When Co1 K1 Ni2 O6 (C2/m) is calculated with r²SCAN+U, the mean lattice thermal conductivity with one isotope of each element at 300 K by the Boltzmann equation in r2SCAN+U is 37.96 W/(m K).